Formula	Case	Method	Remark	Result
amorphous InGaZnO_x (In/Ga/Zn molar ratio 4/1/1)	In atom (bonded to 6 O at 2.10 to 2.41 Å), pristine structure from quench run 6	r²SCAN with semicore states	such values missed their lab check, which had only other elements; a learned potential made the glass	quadrupole coupling C_Q of ¹¹⁵In 216 MHz
cleavage of the scandium-nitrogen (Sc-N) bond of the ScN model cluster ScCl2(H2O)-NHSc(OH)2(H2O) by H2O2 in water, the O-O bond of H2O2 remaining whole	3 added explicit waters, c(etchant) = 1 mol/L, via initial addition of the new group to the metal	LC-ωPBE-D3(BJ)/SMD//B3LYP-D4	this method missed its lab check; includes the metal's uptake of water; the metal may hold too few waters; forms with a further bridge, which can be much lower, were left out	Gibbs energy of the reactant complex relative to the separated reactants (25 °C) -80.8 kJ/mol; Gibbs energy of the first transition state relative to the separated reactants (Sc-O forms, 25 °C) -63.2 kJ/mol; Gibbs energy of the first intermediate relative to the separated reactants (with the bond whole and a new group other than water on the metal, 25 °C) -93.8 kJ/mol; Gibbs energy of the second intermediate relative to the separated reactants (with the bond whole and a new group other than water on the metal, 25 °C) -98.4 kJ/mol; Gibbs energy of the product complex relative to the separated reactants (25 °C) -166.4 kJ/mol